Calculated properties

We ran r2SCAN on Rb$_2$SbSeCl$_5$ (I4mm) (+2.25% [110]/[001] shear strain) and found that its elastic strain energy is 0.414 meV per atom and its shearing stress is 0.195 GPa.
When BaCuPS$_4$ (I$\bar{4}$) (+3% biaxial strain parallel to (001)) is calculated with r2SCAN, the elastic strain energy is 5.631 meV per atom and the average in-plane normal stress (+ tensile, − compressive) is 1.242 GPa.
When SrSb$_4$O$_6$Br$_2$ (I4/mmm) (under biaxial strain of +1.5% in the (001) plane, other dimensions fixed) is calculated with r2SCAN+D3(BJ), the elastic strain energy is 5.496 meV per atom and the average in-plane normal stress (+ tensile, − compressive) is 3.193 GPa.
When VSe (P63/mmc) (+2% biaxial strain in the (0001) plane, other dimensions held) is calculated with PET-OMat-S (machine-learned potential) (remark: not the ground state), the elastic strain energy is 7.281 meV per atom and the average in-plane normal stress (+ tensile, − compressive) is 3.014 GPa.
We ran MACE-MPA-0 (machine-learned potential) on V$_5$Ga$_4$ (I4/mmm) (+0.75% biaxial strain parallel to (001)) and found that its elastic strain energy is 0.539 meV per atom and its average in-plane normal stress (+ tensile, − compressive) is 0.811 GPa.
When CuSn2As3 (Cc) (+3% shear strain between [100] and [010]) is calculated with PBEsol, the elastic strain energy is 2.159 meV per atom and the shearing stress is 0.913 GPa.
When Ca$_2$Au$_5$Al$_2$ (P4/mmm) (+1% biaxial strain parallel to (100)) is calculated with BLYP, the elastic strain energy is 0.186 meV per atom and the average in-plane normal stress (+ tensile, − compressive) is 0.409 GPa.
We ran PBEsol on stannite-type Cu$_2$HgSnSe$_4$ (-1.2% biaxial strain parallel to (001)) and found that its elastic strain energy is 1.398 meV per atom and its average in-plane normal stress (+ tensile, − compressive) is -0.726 GPa.
When CaSc$_2$O$_4$ (calcium scandium oxide) (Pnma) (uniaxial strain ∥ [010]: +4.5%, transverse dimensions constant) is calculated with r2SCAN (remark: doubtful: two programs disagree under PBEsol), the elastic strain energy is 23.23 meV per atom.
When K$_3$Ag$_2$AuAs$_2$ (C2/m) (under biaxial strain of +2.4% in the (001) plane, other dimensions fixed) is calculated with PET-OMat-S (machine-learned potential), the elastic strain energy is 4.176 meV per atom and the average in-plane normal stress (+ tensile, − compressive) is 0.876 GPa.
We ran MACE-MPA-0 (machine-learned potential) on BaMg6Ag4 (P-6m2) (+2.25% shear strain between [11-20] and [0001]) and found that its elastic strain energy is 0.873 meV per atom and its shearing stress is 0.534 GPa.
When Ti$_3$MoAl$_2$ (P$\bar{3}$m1) (+0.75% strain applied along the [0001] axis) is calculated with PET-OMAD-S (machine-learned potential), the elastic strain energy is 0.539 meV per atom and the applied uniaxial stress (σ > 0 for tension) is 1.516 GPa.
We ran r2SCAN+D3(BJ) on O1-NiO2 (P-3m1) (+1.6% uniaxial strain along [1-100]) and found that its elastic strain energy is 2.652 meV per atom and its applied uniaxial stress (σ > 0 for tension) is 5.588 GPa.
When Ag$_5$BiO$_5$ (C2/m) (+1.6% biaxial strain parallel to (001)) is calculated with MACE-MPA-0 (machine-learned potential), the elastic strain energy is 1.927 meV per atom and the average in-plane normal stress (+ tensile, − compressive) is 1.307 GPa.
We ran PET-OMat-S (machine-learned potential) on ZrTiVN3 (P3m1) (-1.5% biaxial strain in the (11-20) plane) and found that its elastic strain energy is 6.305 meV per atom and its average in-plane normal stress (+ tensile, − compressive) is -6.784 GPa.
We ran MACE-MPA-0 (machine-learned potential) on infinite-layer LaNiO$_2$ (uniaxial strain ∥ [001]: +2.4%, transverse dimensions constant) and found that its elastic strain energy is 2.973 meV per atom and its applied uniaxial stress (σ > 0 for tension) is 2.444 GPa.
We ran r2SCAN on Ag$_9$Cu$_3$Sn$_4$ (Pm) (-3% biaxial strain parallel to (010)) (remark: doubtful) and found that its elastic strain energy is 14.75 meV per atom.
We ran MACE-MPA-0 (machine-learned potential) on Cs$_2$LiYI$_6$ (Fm$\bar{3}$m) (+2% strain applied along the [110] axis) and found that its elastic strain energy is 0.696 meV per atom and its applied uniaxial stress (σ > 0 for tension) is 0.237 GPa.
When ordered Hf$_{0.5}$Zr$_{0.5}$I$_2$Cl (C2) (+1% biaxial strain parallel to (001)) is calculated with LDA, the elastic strain energy is 0.259 meV per atom and the average in-plane normal stress (+ tensile, − compressive) is 0.236 GPa.
When La$_2$SnBr$_2$ (R$\bar{3}$m) (under biaxial strain of +2% in the (0001) plane, other dimensions fixed) is calculated with PET-OMat-S+D3(BJ) (machine-learned potential), the elastic strain energy is 5.557 meV per atom and the average in-plane normal stress (+ tensile, − compressive) is 1.245 GPa.
When Cu2ZnGeSe4 (Pmn21) (-1.6% biaxial strain in the (100) plane) is calculated with r2SCAN, the elastic strain energy is 4.456 meV per atom and the average in-plane normal stress (+ tensile, − compressive) is -1.984 GPa.
When Pd6Se (R-3m) (-1% uniaxial strain along [1-100]) is calculated with PET-OMat-S (machine-learned potential), the elastic strain energy is 0.088 meV per atom and the applied uniaxial stress (σ > 0 for tension) is -0.207 GPa.
We ran r2SCAN on SiO$_2$ (silicon(IV) oxide) (P6$_3$22) (-1.6% strain applied along the [11$\bar{2}$0] axis) (remark: doubtful: the cell's symmetry or starting geometry may have kept it from a lower structure) and found that its elastic strain energy is 1.114 meV per atom.
When spinel ZnTi$_2$O$_4$ (under biaxial strain of +2% in the (111) plane, other dimensions fixed) is calculated with PET-MAD-S 1.6 (machine-learned potential), the elastic strain energy is 10.59 meV per atom and the average in-plane normal stress (+ tensile, − compressive) is 7.715 GPa.